Simulation summary

Crystal; Case; Method; d_min(O_ads-Ir_surf) [Å]; Largest change in O–O bond distance upon adsorption [Å]
O2 over Ir(111) partly covered by a (2×2) O adlayer of one-quarter monolayer in fcc threefold hollows; associative (non-dissociative) adsorption at 0.98 nm⁻²; r²SCAN+rVV10; 1.99; 0.218